Compound & Symmetry & Method & Result & experiment \\
\hline
TmRh4B4 & P42/nmc & DFT-r2SCAN & density 10.03 g/cm³; energy above competing phases 16 meV/atom; states at Fermi level 0.45 per eV per atom & - \\
cesium tungstate (Cs$_2$WO$_4$) & No. 160 & DFT-r2SCAN & density 4.07 g/cm³; energy above competing phases 77 meV/atom; cohesive energy 5.26 eV/atom & - \\
BiBrCdO$_2$ & No. 107 & r2SCAN+D3 & density 7.66 g/cm³ & - \\
SmRhP & I41md & DFT-r2SCAN & density 8.19 g/cm³; energy above competing phases -4 meV/atom; states at Fermi level 0.46 per eV per atom & - \\
La6PbBi & Fm-3m & DFT-r2SCAN & density 7.91 g/cm³; energy above competing phases 46 meV/atom; cohesive energy 4.14 eV/atom; states at Fermi level 1.31 per eV per atom & - \\
nickel aluminum silicide Ni$_2$AlSi$_3$ & No. 20 & DFT-r2SCAN & density 4.90 g/cm³; cohesive energy 4.90 eV/atom; states at Fermi level 0.16 per eV per atom & - \\
intermetallic LiMg$_4$InSn & No. 123 & DFT-PBEsol & density 3.52 g/cm³; states at Fermi level 0.27 per eV per atom & - \\
LiCePO & P4/nmm & DFT-r2SCAN & density 4.99 g/cm³; energy above competing phases 38 meV/atom; cohesive energy 5.08 eV/atom & - \\
lithium strontium silicide Li$_8$SrSi & No. 166 & DFT-r2SCAN & density 1.31 g/cm³; energy above competing phases 82 meV/atom; cohesive energy 1.97 eV/atom; states at Fermi level 0.46 per eV per atom & - \\
intermetallic NaTl$_8$ & No. 191 & DFT-r2SCAN & density 10.28 g/cm³; energy above competing phases 21 meV/atom; cohesive energy 2.00 eV/atom; states at Fermi level 0.48 per eV per atom & - \\
cesium copper bromide CsCuBr$_4$ & No. 14 & r2SCAN+rVV10 & density 4.24 g/cm³; cohesive energy 2.68 eV/atom & - \\
intermetallic LaRh$_2$Al & No. 166 & DFT-r2SCAN & density 8.51 g/cm³; cohesive energy 5.52 eV/atom; states at Fermi level 0.458 per eV per atom & - \\
rubidium germanium iodide (RbGeI$_3$) & No. 19 & r2SCAN+rVV10 & density 4.69 g/cm³; energy above competing phases -16 meV/atom; cohesive energy 2.74 eV/atom & - \\
scandium iron silicide ScFe$_4$Si$_2$ & No. 58 & DFT-r2SCAN & density 5.84 g/cm³; energy above competing phases 20 meV/atom; cohesive energy 4.96 eV/atom; states at Fermi level 0.49 per eV per atom & - \\
potassium iodate (KIO$_3$) & No. 8 & r2SCAN+rVV10 & density 4.15 g/cm³; energy above competing phases -99 meV/atom; cohesive energy 3.23 eV/atom & KIO3 (P1): density 3.9 g/cm³ (293 to 298 K) \\
zinc aluminate spinel & - & DFT-r2SCAN & density 4.62 g/cm³; energy above competing phases -66 meV/atom; cohesive energy 5.76 eV/atom & density 4.62 g/cm³ (gahnite, 298 K, specific gravity) \\
intermetallic SrPdBi & No. 62 & r2SCAN+rVV10 & density 8.59 g/cm³; energy above competing phases -25 meV/atom; cohesive energy 3.81 eV/atom; states at Fermi level 0.56 per eV per atom & - \\
Nb3AsTe3 & P63/m & DFT-r2SCAN & density 7.16 g/cm³; energy above competing phases -13 meV/atom; cohesive energy 4.78 eV/atom; states at Fermi level 0.35 per eV per atom & - \\
GeIn$_2$Se$_2$Sn & No. 160 & r2SCAN+rVV10 & density 5.45 g/cm³; cohesive energy 3.45 eV/atom & - \\
intermetallic Lu$_3$Zr$_2$Bi$_3$ & No. 193 & DFT-PBE & density 10.74 g/cm³; energy above competing phases 18 meV/atom; cohesive energy 4.58 eV/atom; states at Fermi level 0.50 per eV per atom & - \\
potassium nickel bismuth arsenide KNi$_3$Bi$_4$As & No. 191 & DFT-r2SCAN & density 8.17 g/cm³; cohesive energy 3.03 eV/atom; states at Fermi level 0.40 per eV per atom & - \\
Ga2Al5Ge3Sb6 & Imm2 & DFT-r2SCAN & density 4.58 g/cm³; energy above competing phases 64 meV/atom; cohesive energy 3.29 eV/atom; states at Fermi level 0.25 per eV per atom & - \\
AlC$_2$LiN$_4$ & No. 12 & DFT (LDA) & density 2.55 g/cm³ & - \\
BaPd2P2 & P4/mmm & r2SCAN+rVV10 & density 6.66 g/cm³; energy above competing phases -10 meV/atom; cohesive energy 4.55 eV/atom; states at Fermi level 0.20 per eV per atom & - \\
LaI & Fm-3m & r2SCAN+rVV10 & density 6.64 g/cm³; cohesive energy 3.96 eV/atom; states at Fermi level 0.776 per eV per atom & - \\
cesium arsenide Cs$_3$As$_7$ & No. 1 & DFT-r2SCAN & density 3.82 g/cm³; energy above competing phases 41 meV/atom; cohesive energy 2.68 eV/atom & - \\
BaS$_3$Te & No. 62 & DFT-r2SCAN & density 4.12 g/cm³; energy above competing phases -44 meV/atom; cohesive energy 3.70 eV/atom & - \\
Zr5Rh3N & P63/mcm & DFT-r2SCAN & density 8.42 g/cm³; energy above competing phases 64 meV/atom; cohesive energy 6.50 eV/atom; states at Fermi level 0.69 per eV per atom & - \\
potassium mercury scandium selenide KHgScSe$_3$ & No. 63 & r2SCAN+rVV10 & density 5.48 g/cm³; energy above competing phases 68 meV/atom; cohesive energy 3.61 eV/atom & - \\
thallium copper selenide TlCu$_4$Se$_3$ & No. 123 & DFT-r2SCAN & density 7.44 g/cm³; energy above competing phases 18 meV/atom; cohesive energy 3.40 eV/atom; states at Fermi level 0.35 per eV per atom & - \\
potassium indium aluminum fluoride K$_2$In$_2$Al$_3$F$_{13}$ & No. 12 & r2SCAN+rVV10 & density 3.81 g/cm³; energy above competing phases 40 meV/atom; cohesive energy 4.83 eV/atom & - \\
InNbO3 & Fd-3m & DFT-r2SCAN & density 5.74 g/cm³; energy above competing phases 69 meV/atom; cohesive energy 5.75 eV/atom; states at Fermi level 0.05 per eV per atom & - \\